## the gas-phase dissociative electron attachment e⁻ + ReO2(NMe2) → ReO2 + NMe2⁻
r2SCAN-D4//ωB97X-D3(BJ) results
remark: not checked against measurements
thermodynamic threshold energy at 0 K: 3.94 eV

## I⁻ formation from gaseous CF2ICF2I by electron-induced ion-pair dissociation, leaving CF2ICF2⁺, parent molecule: tetrafluoro-1,2-diiodoethane
r2SCAN-D4//ωB97X-D3(BJ) results
remark: not checked against measurements
thermodynamic threshold energy at 0 K: 7.46 eV